Simulation summary

Calculations on a Zn atom (bonded to 4 O; 3.45 Å from the defect) at interstitial H (charge +1; as a hydroxyl; nearest metals Zn at 2.4 Å, In at 2.5 Å, Zn at 2.6 Å, Ga at 2.8 Å and Zn at 3.5 Å) in amorphous In-Ga-Zn oxide (In:Ga:Zn = 1:3:2) with HSE06 on r²SCAN geometries (remark: such values missed their lab check; a learned potential made the glass) yield a quadrupole coupling C_Q of ⁶⁷Zn of 13.1 MHz.
With LAK on r²SCAN geometries, we obtain for a Zn atom (bonded to 4 O; 3.90 Å from the defect) at interstitial H (charge -1; as a hydroxyl; nearest metals Zn at 2.4 Å, Zn at 2.4 Å, Zn at 2.7 Å, Zn at 2.7 Å and Zn at 3.0 Å) in amorphous In-Zn-O with In:Zn = 1:5 (remark: such values missed their lab check; a learned potential made the glass; it may ionize in a larger cell; metals trap two of the electrons, and in HSE06 such forms are almost never as stable as charge +1; includes a lasting rearrangement of the glass) a quadrupole coupling C_Q of ⁶⁷Zn of 19.8 MHz.
Calculations on a Zn atom (bonded to 5 O; 3.97 Å from the defect) at an O vacancy (charge 0; the missing O was bonded to 3 Ga; nearest metals Ga at 1.4 Å, Ga at 1.7 Å, Ga at 2.4 Å, Zn at 3.4 Å and Zn at 3.7 Å) in amorphous Ga-Zn-O with Ga:Zn = 1:2 with LAK on r²SCAN geometries (remark: such values missed their lab check; a learned potential made the glass; includes a lasting rearrangement of the glass) yield a quadrupole coupling C_Q of ⁶⁷Zn of 29.7 MHz.
Calculations on a Zn atom (bonded to 5 O; 2.42 Å from the defect) at interstitial H (charge -1; as a hydroxyl; nearest metals Zn at 2.4 Å, Zn at 2.4 Å, Zn at 2.4 Å, Zn at 2.4 Å and In at 2.5 Å) in amorphous In-Zn-O with In:Zn = 1:2 with r²SCAN (remark: such values missed their lab check; a learned potential made the glass; it may ionize in a larger cell; metals trap two of the electrons, and in HSE06 such forms are almost never as stable as charge +1) yield a quadrupole coupling C_Q of ⁶⁷Zn of -11.1 MHz and a field-gradient asymmetry η of 0.69.
With HSE06 on r²SCAN geometries, we obtain for a Zn atom (bonded to 4 O; 3.19 Å from the defect) at interstitial H (charge -1; as H on metal; nearest metals Zn at 1.6 Å, Zn at 2.0 Å, Zn at 3.2 Å, Ga at 3.2 Å and Zn at 3.5 Å) in amorphous Ga-Zn-O with Ga:Zn = 1:1 (remark: such values missed their lab check; a learned potential made the glass; usually not the lowest form at this charge; the sign means little, as η is near 1) a quadrupole coupling C_Q of ⁶⁷Zn of 16.6 MHz.
With LAK on r²SCAN geometries, we obtain for a Zn atom (bonded to 4 O at 1.90 to 2.02 Å) in amorphous In-Zn-O with In:Zn = 1:1 (defect-free, quenched sample 7) (remark: such values missed their lab check; a learned potential made the glass) a quadrupole coupling C_Q of ⁶⁷Zn of 14.8 MHz.
Calculations on a Zn atom (bonded to 4 O; 2.52 Å from the defect) at interstitial H (charge +1; as a hydroxyl; nearest metals Zn at 2.5 Å, In at 2.7 Å, Zn at 3.0 Å, Zn at 3.1 Å and Ga at 3.4 Å) in low-density amorphous structure of InGaZnO4 at 5.24 grams per cubic centimetre with LAK on r²SCAN geometries (remark: such values missed their lab check; a learned potential made the glass; includes a lasting rearrangement of the glass) yield a quadrupole coupling C_Q of ⁶⁷Zn of 19.5 MHz.
Calculations on a Zn atom (bonded to 4 O; 3.68 Å from the defect) at an O vacancy with one H 6.8 Å away (charge +1; as H on metal; the missing O was bonded to 2 In, 1 Ga and 1 Zn; the metals nearest to the vacant site are Zn at 1.9 Å, In at 1.9 Å, Ga at 2.3 Å, In at 2.5 Å and In at 3.4 Å) in amorphous phase of In-Ga-Zn-O with 3:2:1 cation stoichiometry with LAK on r²SCAN geometries (remark: such values missed their lab check; a learned potential made the glass; includes a lasting rearrangement of the glass) yield a quadrupole coupling C_Q of ⁶⁷Zn of 20.4 MHz.
Calculations on a Zn atom (bonded to 4 O; 3.43 Å from the defect) at an O vacancy (charge 0; the missing O was bonded to 2 In and 1 Zn; nearest metals In at 2.0 Å, In at 2.1 Å, Zn at 2.6 Å, Zn at 2.8 Å and Zn at 3.4 Å) in amorphous In-Zn-O with In:Zn = 1:3 with HSE06 on r²SCAN geometries (remark: such values missed their lab check; a learned potential made the glass; it may ionize in a larger cell) yield a quadrupole coupling C_Q of ⁶⁷Zn of -22.6 MHz.
With r²SCAN with semicore states, we obtain for a Zn atom (bonded to 5 O at 1.93 to 2.31 Å) in amorphous phase of In-Ga-Zn-O with 2:1:3 cation stoichiometry (defect-free, quenched sample 3) (remark: such values missed their lab check; a learned potential made the glass; the sign means little, as η is near 1) a quadrupole coupling C_Q of ⁶⁷Zn of 24.6 MHz.
With r²SCAN with semicore states, we obtain for a Zn atom (bonded to 4 O at 1.90 to 1.99 Å) in amorphous phase of In-Ga-Zn-O with 1:4:1 cation stoichiometry (defect-free, quenched sample 7) (remark: such values missed their lab check; a learned potential made the glass) a quadrupole coupling C_Q of ⁶⁷Zn of -17.5 MHz.
Calculations on a Zn atom (bonded to 4 O at 1.91 to 2.00 Å) in amorphous Ga-Zn oxide (Ga:Zn = 1:5) (defect-free, quenched sample 3) with LAK on r²SCAN geometries (remark: such values missed their lab check; a learned potential made the glass) yield a quadrupole coupling C_Q of ⁶⁷Zn of 24.3 MHz.
Calculations on a Zn atom (bonded to 4 O; 3.77 Å from the defect) at an O vacancy holding one H (charge +1; as H on metal; the missing O was bonded to 2 In and 1 Ga; nearest metals Ga at 1.8 Å, In at 2.1 Å, In at 2.6 Å, In at 3.2 Å and In at 3.7 Å) in amorphous In-Ga-Zn oxide (In:Ga:Zn = 3:1:1) with HSE06 on r²SCAN geometries (remark: such values missed their lab check; a learned potential made the glass) yield a quadrupole coupling C_Q of ⁶⁷Zn of 32.7 MHz.
Calculations on a Zn atom (with a share of the trapped electrons; neighbours O at 1.95 and 2.05 Å; H at 1.69 Å; nearest metal In at 2.54 Å; 1.69 Å from the defect) at an O vacancy with one H 2.2 Å away (charge -1; as H on metal; the missing O was bonded to 2 In and 1 Zn; the metals nearest to the vacant site are Zn at 1.7 Å, In at 2.0 Å, In at 2.4 Å, Zn at 2.9 Å and Ga at 3.5 Å) in amorphous phase of In-Ga-Zn-O with 2:1:2 cation stoichiometry with LAK on r²SCAN geometries (remark: such values missed their lab check; a learned potential made the glass; metals trap two of the electrons, and in HSE06 such forms are almost never as stable as charge +1; the sign means little, as η is near 1) yield a quadrupole coupling C_Q of ⁶⁷Zn of -14.0 MHz and a field-gradient asymmetry η of 0.94.
Calculations on a Zn atom (with a share of the trapped electrons; neighbours O at 1.89, 1.95 and 2.11 Å; nearest metal Ga at 2.45 Å; 1.95 Å from the defect) at an O vacancy (charge 0; the missing O was bonded to 1 In, 1 Ga and 2 Zn; nearest metals Ga at 1.3 Å, Zn at 1.8 Å, Zn at 1.9 Å, In at 2.4 Å and In at 3.3 Å) in amorphous phase of In-Ga-Zn-O with 2:3:1 cation stoichiometry with r²SCAN (remark: such values missed their lab check; a learned potential made the glass) yield a quadrupole coupling C_Q of ⁶⁷Zn of 25.3 MHz and a field-gradient asymmetry η of 0.53.
With LAK on r²SCAN geometries, we obtain for a Zn atom (bonded to 4 O at 1.88 to 2.08 Å) in amorphous In-Zn-O with In:Zn = 2:1 (defect-free, quenched sample 4) (remark: such values missed their lab check; a learned potential made the glass) a quadrupole coupling C_Q of ⁶⁷Zn of 22.9 MHz.
Calculations on a Zn atom (bonded to 5 O; to 4 O without the defect; 3.18 Å from the defect) at interstitial H (charge -1; as a hydroxyl; nearest metals Zn at 2.5 Å, Zn at 2.8 Å, In at 2.8 Å, In at 2.8 Å and Zn at 2.8 Å) in amorphous phase of In-Ga-Zn-O with 5:1:3 cation stoichiometry with LAK on r²SCAN geometries (remark: such values missed their lab check; a learned potential made the glass; it may ionize in a larger cell; metals trap two of the electrons, and in HSE06 such forms are almost never as stable as charge +1; includes a lasting rearrangement of the glass; the sign means little, as η is near 1) yield a quadrupole coupling C_Q of ⁶⁷Zn of -23.8 MHz.
Calculations on a Zn atom (bonded to 4 O; 2.63 Å from the defect) at interstitial H (charge -1; as a hydroxyl; nearest metals Zn at 2.6 Å, Ga at 2.7 Å, In at 2.7 Å, In at 2.7 Å and Zn at 3.1 Å) in amorphous phase of In-Ga-Zn-O with 2:1:1 cation stoichiometry with LAK on r²SCAN geometries (remark: such values missed their lab check; a learned potential made the glass; it may ionize in a larger cell; metals trap two of the electrons, and in HSE06 such forms are almost never as stable as charge +1) yield a quadrupole coupling C_Q of ⁶⁷Zn of 13.0 MHz.
With LAK on r²SCAN geometries, we obtain for a Zn atom (bonded to 4 O at 1.93 to 2.11 Å) in amorphous phase of In-Ga-Zn-O with 1:3:6 cation stoichiometry (defect-free, quenched sample 8) (remark: such values missed their lab check; a learned potential made the glass) a quadrupole coupling C_Q of ⁶⁷Zn of -24.1 MHz.
Calculations on a Zn atom (bonded to 4 O; 2.75 Å from the defect) at an O vacancy holding two H (charge +2; as one H on metal and a hydroxyl; the missing O was bonded to 2 In and 1 Ga; nearest metals Ga at 1.8 Å, In at 2.3 Å, In at 2.4 Å, Zn at 3.4 Å and Zn at 3.7 Å) in amorphous phase of In-Ga-Zn-O with 5:1:6 cation stoichiometry with HSE06 on r²SCAN geometries (remark: such values missed their lab check; a learned potential made the glass; the sign means little, as η is near 1) yield a quadrupole coupling C_Q of ⁶⁷Zn of 18.5 MHz.
Calculations on a Zn atom (bonded to 5 O; to 4 O without the defect; 3.60 Å from the defect) at interstitial H (charge -1; as a hydroxyl; nearest metals Ga at 2.5 Å, Ga at 2.5 Å, Ga at 2.8 Å, In at 2.8 Å and In at 3.0 Å) in amorphous In-Ga-Zn oxide (In:Ga:Zn = 1:2:1) with r²SCAN (remark: such values missed their lab check; a learned potential made the glass; it may ionize in a larger cell; metals trap two of the electrons, and in HSE06 such forms are almost never as stable as charge +1; includes a lasting rearrangement of the glass) yield a quadrupole coupling C_Q of ⁶⁷Zn of 18.9 MHz and a field-gradient asymmetry η of 0.85.
With r²SCAN, we obtain for a Zn atom (bonded to 5 O; to 4 O without the defect; 3.29 Å from the defect) at an O vacancy holding two H (charge 0; as two H on metals; the missing O was bonded to 2 Ga and 2 Zn; nearest metals Ga at 2.2 Å, Ga at 2.4 Å, Zn at 2.5 Å, Zn at 2.6 Å and Ga at 3.6 Å) in amorphous Ga-Zn oxide (Ga:Zn = 2:1) (remark: such values missed their lab check; a learned potential made the glass) a quadrupole coupling C_Q of ⁶⁷Zn of -19.0 MHz and a field-gradient asymmetry η of 0.13.